DFT results

| crystal | symmetry | experiment | method | remark | heat of formation [eV/atom] |
|---|---|---|---|---|---|
| K2AuCoO4 | Pm | - | DFT-PBEsol | - | -1.1 |
| P3Cl | Cmc2_1, #36 | - | vdW-DF3-opt2 | doubtful | 0.0 |
| beta-niobium subcarbide | - | Nb2C (β): formation enthalpy = -195 kJ/mol (298.15 K) | AM05 | - | -0.6 |
| AgGa3As2S2 | P-4m2, #115 | - | DFT (r2SCAN) | - | -0.5 |
| rubidium chloride (RbCl2) | I4/mmm, #139 | - | hybrid DFT (HSE06) | - | -1.4 |
| MoTlOCl4 | C2, #5 | - | r2SCAN+rVV10 | - | -1.4 |
| cobalt gallium fluoride (CoGaF6) | R-3, #148 | - | SCAN+rVV10 | doubtful: it includes the strain energy of another functional's geometry | -2.5 |
| Hg2CdSeTe2 | Cm, #8 | - | r2SCAN+rVV10 | - | -0.3 |
| Sc-Pt-Pd-Zn compound ScPtPdZn | I-4m2, #119 | - | DFT-PBEsol | - | -0.9 |
| BeZnCd2S2Se2 | Pm, #6 | - | MS0 | - | -0.7 |
| Ba-La-Zn-In compound BaLaZn2In2 | P-3m1, #164 | - | AM05 | - | -0.4 |
| ordered Mg0.5Cd0.5Se | Pmmn, #59 | - | DFT (r2SCAN) | - | -1.0 |